DFT results

Compound & Space group & Theory & Result \\
\hline
VTaGe4 & P-1 & HSE & density of states within about 0.4 eV of the Fermi level 0.287 states/eV per atom \\
SrMnIrAs2 & F222 & r²SCAN & density of states within about 0.4 eV of the Fermi level 0.446 states/eV per atom; shear modulus (Hill average) 25.51 GPa; Young's modulus (Hill average) 68.47 GPa; highest zone-centre vibration of the computed cell 255.8 cm⁻¹; largest spin moment on one atom 3.588 μB; Poisson's ratio (Hill average) 0.342 \\